Simulation summary

Calculations on In incorporated on the Ga sublattice in Ga2SiS (I-42d) (1 in 20) with HSE06 yield a calculated width of the largest electronic gap close to E_F of 2.077 eV and a calculated highest occupied to lowest unoccupied eigenvalue gap of 2.077 eV. With LDA, we obtain for a neutral Ca vacancy in CaMg2LaAg4 (R-3m) (32-atom cell, from the pure elements) (remark: doubtful: it includes the strain energy of another functional's geometry) a ΔE_f of 1.87 eV.